Simulation summary

formula  space group  system  functional  valence band maximum below the vacuum level [eV]
Ag2MgSiTe4  I-42m, no. 121  (001) surface plane  r2SCAN  5.13